First-principles data

Calculations on MoN2F5 (space group Immm, #71) with HSE06 yield a computed minimum vertical gap between the valence and conduction bands of 2.11 eV. Calculations on Sc2MgZn3 (space group P-3m1, #164) with r²SCAN yield a λ at the reflectance dip of 410 nm and a reflectance R(λ_dip) of 46 %. Calculations on Y6Ni2Pt (space group Immm, #71) with r²SCAN yield an abs. cross section per particle volume (small sphere in water, 400–700 nm) of 18 μm²/μm³ and an abs. cross section per particle volume (small sphere in water, 700–1350 nm) of 5.2 μm²/μm³. Calculations on MoCrNiRu (space group Pmmm, #47) with r2SCAN with spin–orbit coupling yield a magnetocrystalline anisotropy K of 0.40 MJ/m³ and a magnetocrystalline anisotropy energy of 0.13 meV per magnetic atom. With r²SCAN, we obtain for Fe2Sb3Te (space group Pm, #6) a Fe 3d partial density of states at the Fermi level per eV per Fe atom of 0.55, a Sb 5s partial density of states at the Fermi level per eV per Sb atom of 0.009, a Sb 5p partial density of states at the Fermi level per eV per Sb atom of 0.13, a Te 5s partial density of states at the Fermi level per eV per Te atom of 0.008 and a Te 5p partial density of states at the Fermi level per eV per Te atom of 0.12. Calculations on Rb2Na3ReO6 (space group C2/m, #12) with r2SCAN shifted to the HSE06 gap yield an index of refraction along b at a wavelength of 589 nm of 2.02, a refractive index at 589 nm in a direction 49° from the a axis of 2.04 and a refractive index n for 589 nm light polarised at 24° to the c axis of 2.07. With r²SCAN, we obtain for SrMnCoAs2 (space group I-4m2, #119) a G-modulus of 26.8 GPa, a modulus of elasticity of 69.3 GPa, a lateral contraction ratio ν of 0.29, a density of 5.72 g/cm^3, a bulk modulus B of 54.6 GPa and an A^U of 0.57. Calculations on Rh2AgZn3 (space group Cmmm, #65) with r²SCAN yield a spectral reflectance R(λ) at 450 nm of 49 %, a spectral reflectance R(λ) at 550 nm of 56 %, a spectral reflectance R(λ) at 633 nm of 57 % and a spectral reflectance R(λ) at 650 nm of 57 %.